Computed values

With DFT-PBEsol, we obtain for O_{F} (6-fold site) in cesium sodium gold fluoride (Cs₂NaAuF₆) (space group I4/mmm) (substitution level 1/18) a net magnetic moment of the simulation cell (spin only) of 1 μB and a maximum site-projected spin moment of 0.590 μB.